Zr4C5 (I4/m), on the lattice of Ti4C5 | r²SCAN | average DOS within approximately ±0.2 eV of the Fermi level: 0.318 states/eV per atom
In₄AuSb₅ (Imm2), fixed In₄GaSb₅ cell | SCAN+rVV10 | average DOS within approximately ±0.2 eV of the Fermi level: 0.464 states/eV per atom
CrAs₂ (C2/m), uniaxial strain ε = +1.5% along [001] | PBEsol | average DOS within approximately ±0.2 eV of the Fermi level: 0.415 states/eV per atom | E_strain: 2.253 meV per atom | σ_uniaxial (tensile > 0): 3.450 GPa
CuAg₂In (I4/mmm) | PBEsol | average DOS within approximately ±0.2 eV of the Fermi level: 0.299 states/eV per atom | avg. Fermi velocity vF: 11.80 10⁵ m/s | C11: 119.0 GPa | C12: 120.4 GPa | C13: 101.7 GPa | C33: 130.7 GPa
Cu₅Si (P-62m), uniaxial strain ε = -2% along [11-20] | HISS | average DOS within approximately ±0.2 eV of the Fermi level: 0.209 states/eV per atom | E_strain: 0.296 meV per atom | σ_uniaxial (tensile > 0): -0.025 GPa
GaAl3As2Bi2 (P3m1), on the lattice of GaAl3As2Sb2 | MS-B86bl | average DOS within approximately ±0.2 eV of the Fermi level: 0.046 states/eV per atom
B19 MoRh (Pmma), uniaxial strain ∥ [010]: +2.4%, transverse dimensions constant | PBEsol | average DOS within approximately ±0.2 eV of the Fermi level: 0.796 states/eV per atom | avg. Fermi velocity vF: 4.950 10⁵ m/s | σ_uniaxial (tensile > 0): 11.93 GPa
Zr6Sn2O (Fm-3m) | PBEsol | average DOS within approximately ±0.2 eV of the Fermi level: 1.103 states/eV per atom
Pt₃B (P6₃22) | PBEsol | average DOS within approximately ±0.2 eV of the Fermi level: 0.363 states/eV per atom | GH: 35.96 GPa | Hill-averaged Young's modulus: 103.1 GPa | C11: 305.0 GPa | C12: 245.9 GPa | C13: 244.4 GPa
GeZr₃C₃Sn (Pmm2) | LDA | average DOS within approximately ±0.2 eV of the Fermi level: 0.486 states/eV per atom
LaCu₂Zn₂ (I4/mmm), under biaxial strain of +3% in the (110) plane, other dimensions fixed | r2SCAN+D3(BJ) | average DOS within approximately ±0.2 eV of the Fermi level: 0.641 states/eV per atom | E_strain: 16.79 meV per atom | mean biaxial stress (tension positive): 4.691 GPa
HfNiGa (I4mm) | PBEsol | average DOS within approximately ±0.2 eV of the Fermi level: 0.779 states/eV per atom | avg. Fermi velocity vF: 3.795 10⁵ m/s | GH: 55.90 GPa | Hill-averaged Young's modulus: 149.1 GPa | C11: 186.3 GPa | C12: 135.2 GPa